Formula, Space group, Case, Theory, Remark, γ_surf [J/m^2]
zinc-blende cadmium sulfide(110) surface, -, t_film = 12.5 Å, GGA-PBEsol, -, 0.4
GeSc2Te4(100) surface, "I-4m2, No. 119", t_film = 11.7 Å, PET-MAD-S 1.6 (machine-learned potential), -, 0.2
NaZnSb, P4/nmm, "(100) surface, 11.0 Å film", r²SCAN, -, 0.4
fcc Yb, Fm-3m, "(001) surface, 5.4 Å film", PET-OMat-S (machine-learned potential), -, 0.8
LaScSi(100) surface, "I4/mmm, No. 139", t_film = 4.3 Å, GGA-PBE, -, 1.0
Li2ClBr(11-20) surface, "P3m1, No. 156", t_film = 12.0 Å, GGA-PBE, doubtful: it includes the strain energy of another functional's geometry, 0.2
hexagonal tungsten disilicide(0001) surface, -, t_film = 4.4 Å, r²SCAN, -, 2.2
zinc germanium nitride(11-20) surface, "R3m, No. 160", t_film = 9.7 Å, GGA-PBE, -, 1.1
WMo3N4(11-20) surface, "P-6m2, No. 187", t_film = 5.7 Å, GGA-PBEsol, -, 2.7
Co2HfSi2(100) surface, "I4/mmm, No. 139", t_film = 9.3 Å, r²SCAN, doubtful: it includes the strain energy of another functional's geometry, 2.8
ZrTiGe2Si2(110) surface, "F222, No. 22", t_film = 4.3 Å, GGA-PBEsol, -, 1.4
BaSrSi4, C2221, "(110) surface, 20.0 Å film", GGA-PBE, -, 0.8